At the r2SCAN meta-GGA level, LaIr2Sn2 (No. 129) shows a resistivity × MFP, worst axis of 46.8 ×10⁻¹⁶ Ω m².